Crystal & Symmetry & Method & Remark & Polycrystalline longitudinal elastic wave velocity v_l [km s⁻¹] & Polycrystalline transverse sound velocity [km s⁻¹] & Debye temperature derived from elastic moduli [K] \\
\hline
MnFePd3Ni3 & C2/m & hybrid DFT (HSE06) & doubtful: the cell isn't fully relaxed & 3.635 & 1.802 & 251.0 \\
Zr6FeGa5 & Immm & DFT-PBEsol & - & 4.906 & 2.507 & 320.6 \\
FeCoPd & Pnma & DFT-PBEsol & - & 5.253 & 2.397 & 348.6 \\
MoRhNi2 & P4/mmm & DFT-PBEsol & - & 6.089 & 3.004 & 434.5 \\